Calculated properties

We ran r²SCAN on a Ga atom (bonded to 4 O; 3.07 Å from the defect) at an O vacancy holding one H (charge +1; as H on metal; the missing O was bonded to 3 Ga; nearest metals Ga at 1.6 Å, Ga at 2.0 Å, Ga at 3.0 Å, Ga at 3.1 Å and Zn at 3.3 Å) in amorphous Ga-Zn oxide (Ga:Zn = 5:1) (remark: such values missed their lab check; a learned potential made the glass; includes a lasting rearrangement of the glass) and found that its ⁷¹Ga quadrupole coupling C_Q (eQV_zz/h) is -26.0 MHz and its EFG asymmetry parameter η is 0.32.

When a Ga atom (bonded to 4 O; 3.56 Å from the defect) at interstitial H (charge -1; as a hydroxyl; nearest metals Ga at 2.4 Å, Ga at 2.6 Å, Ga at 2.6 Å, Ga at 2.7 Å and Ga at 2.8 Å) in non-crystalline Ga2O3 is calculated with r²SCAN (remark: such values missed their lab check; a learned potential made the glass; metals trap two of the electrons; includes a lasting rearrangement of the glass), the ⁷¹Ga quadrupole coupling C_Q (eQV_zz/h) is 5.0 MHz and the EFG asymmetry parameter η is 0.78.